We ran r²SCAN on intermetallic ScHfFe4 (No. 216) and found that its ρ_calc is 8.54 g/cm³, its formation energy with respect to competing phases is -4 meV per atom, its cohesive energy is 5.06 eV per atom and its D(EF) is 0.35 per eV per atom.
We ran r²SCAN on the yttrium nickel germanide YNiGe (No. 44) and found that its ρ_calc is 6.72 g/cm³, its formation energy with respect to competing phases is 36 meV per atom, its cohesive energy is 5.01 eV per atom and its D(EF) is 0.75 per eV per atom.
When K2HfMo3Se6S2 (No. 187) is calculated with r²SCAN+rVV10, the ρ_calc is 5.31 g/cm³ and the cohesive energy is 4.57 eV per atom.
When trinickel silicide (No. 221) is calculated with r²SCAN, the ρ_calc is 8.17 g/cm³, the formation energy with respect to competing phases is -20 meV per atom, the cohesive energy is 5.08 eV per atom and the D(EF) is 0.51 per eV per atom. In experiments on it, the density is 7.9 g/cm³ (cubic).
We ran r²SCAN on Na3SbO3 (I-43m) and found that its ρ_calc is 3.74 g/cm³ and its cohesive energy is 3.74 eV per atom.
When ordered KTe0.5Se1.5 (No. 198) is calculated with r²SCAN+rVV10, the ρ_calc is 3.66 g/cm³, the formation energy with respect to competing phases is 64 meV per atom and the cohesive energy is 2.85 eV per atom.
When diniobium carbide (No. 60) is calculated with r²SCAN, the ρ_calc is 7.80 g/cm³, the formation energy with respect to competing phases is 17 meV per atom, the cohesive energy is 7.40 eV per atom and the D(EF) is 0.38 per eV per atom. When Nb2C (hexagonal, P63/mmc) is measured, the cohesive energy is 8.1 eV per atom (atomization energy from thermochemical data at 298 K). When Nb2C (phase not stated) is measured, the density is 7.8 g/cm³.
When intermetallic La3RuIr2In3 (No. 189) is calculated with DFT-LDA, the ρ_calc is 10.52 g/cm³ and the D(EF) is 0.79 per eV per atom.
We ran r²SCAN on Zr4TlC2Bi3 (No. 166) and found that its ρ_calc is 8.93 g/cm³, its formation energy with respect to competing phases is 23 meV per atom, its cohesive energy is 5.32 eV per atom and its D(EF) is 0.31 per eV per atom.
When the magnesium beryllium oxide Mg15BeO16 (No. 160) is calculated with r²SCAN0, the ρ_calc is 3.64 g/cm³ and the formation energy with respect to competing phases is 63 meV per atom.
When NH4Mo3S6·NH3 (No. 2) is calculated with r²SCAN+rVV10, the ρ_calc is 3.50 g/cm³, the formation energy with respect to competing phases is 22 meV per atom and the cohesive energy is 4.10 eV per atom.
When the bismuth zirconium telluride BiZr4Te3 (No. 59) is calculated with r²SCAN+rVV10, the ρ_calc is 7.72 g/cm³, the formation energy with respect to competing phases is 31 meV per atom, the cohesive energy is 5.15 eV per atom and the D(EF) is 0.59 per eV per atom.
We ran r²SCAN on Na3Sr2Ca2In3O10 (No. 12) and found that its ρ_calc is 5.08 g/cm³, its formation energy with respect to competing phases is 27 meV per atom and its cohesive energy is 4.66 eV per atom.
We ran r²SCAN+rVV10 on copper thiophosphate (No. 31) and found that its ρ_calc is 4.29 g/cm³, its formation energy with respect to competing phases is -70 meV per atom and its cohesive energy is 3.91 eV per atom.
When Hf3Ta5C6N3 (No. 162) is calculated with r²SCAN, the ρ_calc is 12.84 g/cm³, the formation energy with respect to competing phases is 118 meV per atom, the cohesive energy is 7.96 eV per atom and the D(EF) is 0.24 per eV per atom.
We ran r²SCAN+rVV10 on α-Y2Si2O7 (P-1) and found that its ρ_calc is 4.41 g/cm³, its formation energy with respect to competing phases is -27 meV per atom and its cohesive energy is 7.03 eV per atom. Measurements on Y2Si2O7 (P-1) find a density of 4.18 g/cm³ (α, theoretical (X-ray) density).
We ran r²SCAN on HfZr3Se2 (P4mm) and found that its ρ_calc is 7.87 g/cm³, its formation energy with respect to competing phases is 74 meV per atom, its cohesive energy is 5.73 eV per atom and its D(EF) is 0.47 per eV per atom.
We ran r²SCAN on WSi2P4 (R3m) and found that its ρ_calc is 4.51 g/cm³, its formation energy with respect to competing phases is 8 meV per atom and its cohesive energy is 4.71 eV per atom.
When K2VTe3O12 (No. 166) is calculated with r²SCAN+rVV10, the ρ_calc is 4.67 g/cm³, the formation energy with respect to competing phases is -1 meV per atom and the cohesive energy is 4.31 eV per atom.
We ran GGA-PBEsol on Zr11N12 (P-3m1) and found that its ρ_calc is 7.11 g/cm³, its formation energy with respect to competing phases is 51 meV per atom and its D(EF) is 0.26 per eV per atom.
When intermetallic Mg5Pd2Pt4Tl (No. 123) is calculated with GGA-PBEsol, the ρ_calc is 11.52 g/cm³, the formation energy with respect to competing phases is 32 meV per atom and the D(EF) is 0.27 per eV per atom.
When the thorium titanium nitride ThTiN2 (No. 62) is calculated with r²SCAN, the ρ_calc is 9.58 g/cm³, the formation energy with respect to competing phases is 58 meV per atom, the cohesive energy is 6.83 eV per atom and the D(EF) is 0.40 per eV per atom.
When the iron aluminum molybdenum oxide FeAl12Mo11O36 (No. 8) is calculated with r²SCAN+U, the ρ_calc is 4.68 g/cm³ and the formation energy with respect to competing phases is 92 meV per atom.
When Fe2AlV3O12 (Cmcm) is calculated with r²SCAN+U, the ρ_calc is 3.87 g/cm³ and the formation energy with respect to competing phases is 10 meV per atom.